DFT results

When a substitutional Sc impurity at the Hf site complexed with a substitutional Y impurity at the Hf site (Sc_Hf–Y_Hf) in HfZrO4 (HZO) (#7) (polar orthorhombic phase, Hf and Zr in alternate (001) planes, charge -1, spin 1/2, about C1 symmetry, nucleus: Sc with 7 O at 2.05 to 2.32 Å, part of the defect, 2.05 Å from the atom with the most spin) is calculated with HSE06 (remark: transition-metal guests' couplings missed their lab check; this charge is never the stable one), the isotropic ⁴⁵Sc hyperfine coupling constant A_iso is -19.2 MHz and the (A∥ − a_iso)/2 for the ⁴⁵Sc nucleus is 0.58 MHz.
We ran HSE06 on a substitutional Sc impurity at the Hf site complexed with the H interstitial (Sc_Hf–H_i) in monoclinic hafnium oxide (charge +1, spin 1/2, about C1 symmetry, nucleus: Sc with 7 O at 2.10 to 2.27 Å and 1 H at 2.27 Å, part of the defect, 2.27 Å from the atom with the most spin) (remark: transition-metal guests' couplings missed their lab check) and found that its isotropic ⁴⁵Sc hyperfine coupling constant A_iso is -10.1 MHz and its (A∥ − a_iso)/2 for the ⁴⁵Sc nucleus is -0.31 MHz.